{"formula": "intermetallic Hf3Pd3Al2", "sg": "P63/mcm", "case": "(11-22)-oriented surface", "xc": "r2SCAN", "surface energy [J m-2]": 1.9}